{"compound": "ordered W₀.₆Mo₀.₄Si₂", "space_group": "#69", "system": "(001)-oriented surface, 11.3 Å thick", "method": "WC", "remark": "doubtful", "mean density of states in a window of roughly ±0.2 eV centred on EF [states/eV per atom]": 0.427}
{"compound": "T′-La2CuO4", "space_group": "I4/mmm", "system": "(100) surface, 4.0 Å film", "method": "DFT (PBEsol)", "γ_surf [J/m2]": 1.04}
{"compound": "α-quartz SiO2", "space_group": "P3121", "system": "(10-10) surface, 10.0 Å film", "method": "HSE06 hybrid DFT", "E_vac − E_CBM [eV]": 3.44, "measured": "SiO2 (phase not stated): electron affinity = 0.9 eV"}
{"compound": "NbSnS₂Se₂", "space_group": "#10", "system": "two-dimensional (2D) nanosheet, number of layers: 1", "method": "PBE+D3(BJ)", "electron work function [eV]": 5.50}
{"compound": "CaC₂-II", "space_group": "#15", "system": "(010)-oriented surface, 6.1 Å thick", "method": "DFT (PBEsol)", "ionization energy [eV]": 4.89}
{"compound": "CdI2-type HfSe₂", "system": "two-dimensional (2D) nanosheet, number of layers: 1", "method": "rev-vdW-DF2", "E_vac − E_CBM [eV]": 5.11}
{"compound": "Co", "system": "(001)-oriented film, around 14 angstroms thick, outermost cobalt swapped out for nickel", "method": "DFT (PBE)", "net spin moment [μB per atom]": 1.38}
{"compound": "tantalum tungsten oxide TaWO₄", "space_group": "#65", "system": "point defect Cl_O (next to 2 Ta and 1 W), 1 in every 16 substituted", "method": "DFT (PBEsol)", "remark": "doubtful: the cell isn't fully relaxed", "mean density of states in a window of roughly ±0.4 eV centred on EF [states/eV per atom]": 0.460}
{"compound": "nickel aluminum arsenide Ni₂AlAs", "space_group": "#26", "system": "(010)-oriented surface, 16.7 Å thick", "method": "DFT (PBE)", "remark": "doubtful: it includes the strain energy of another functional's geometry", "γ_surf [J/m2]": 1.03}
{"compound": "rutile MgF2", "space_group": "P42/mnm", "system": "(001) surface, 4.6 Å film", "method": "HSE06@PBE", "ionization energy [eV]": 9.45}
{"compound": "barium cadmium antimonide Ba₃Cd₂Sb₄", "space_group": "#12", "system": "(010)-oriented surface, 4.9 Å thick", "method": "HSE03", "E_vac − E_CBM [eV]": 2.60}
{"compound": "ZrSSe", "space_group": "#74", "system": "point defect Cl_Se, 1 in every 8 substituted", "method": "MACE-MPA-0 (machine-learned potential)", "energy of substitution [eV]": -1.21}
{"compound": "Mn2Fe2Co10NiPd", "space_group": "I4/mmm", "method": "PET-OMat-S (machine-learned potential)", "shear sound speed (polycrystalline) [km s⁻¹]": 2.962, "elastic Debye temperature θD [K]": 434.0}
{"compound": "hafnium platinum sulfide HfPtS₄", "space_group": "#10", "system": "two-dimensional (2D) nanosheet, layer count 2", "method": "DFT (PBEsol)", "remark": "doubtful: the cells may differ in a second way, such as a distortion that only some of them made, so their differences needn't come from the stated change", "me* [m₀]": 0.42}
{"compound": "LiMoC2", "space_group": "R-3m", "system": "(11-20) surface, 4.6 Å film", "method": "r2SCAN meta-GGA", "avg. NN distance rNN [Å]": 2.040, "extent of the slab's atomic coordinates along the surface normal [Å]": 3.292, "minimum interatomic distance [Å]": 1.949}
{"compound": "ZnS", "space_group": "Cm", "method": "DFT (PBE)", "cell parameter a [Å]": 6.666, "lattice parameter b [Å]": 3.849, "unit cell dimension c [Å]": 15.89}